First-principles data

Task: estimate the PBE result for cubic ScTe (space group No. 225).
Answer: elastic modulus C44 13.75 GPa

Q: What does LDA give for TlBiS2 (space group P63/mmc)?
A: The elastic modulus C44 is 29.39 GPa, the Poisson's ratio (Voigt–Reuss–Hill average) is 0.300, the longitudinal acoustic velocity (polycrystalline average) is 3.286 km s⁻¹, the polycrystalline transverse sound velocity is 1.755 km s⁻¹ and the Debye characteristic temperature from elastic data is 198.4 K.